SevenNet-l3i5 (machine-learned potential) run on perovskite TiLaO3 [Pnma, no. 62], (001) slab, 5.5 Å thick layer (remark: doubtful) finished: surface energy = 0.79 J/m2
r2SCAN run on monoclinic Zr2HfN3 [C2/m, no. 12], (010) slab, 9.6 Å thick layer (remark: doubtful: it includes the strain energy of another functional's geometry) finished: surface energy = 2.87 J/m2
PET-OMat-S (machine-learned potential) run on monoclinic ordered HgS0.5Se0.5 [Cm, no. 8], (010) slab, 6.4 Å thick layer finished: surface energy = 0.12 J/m2
MACE-MPA-0 (machine-learned potential) run on monoclinic Cu3Pt [P2/m, no. 10], (100) slab, 12.6 Å thick layer finished: surface energy = 1.70 J/m2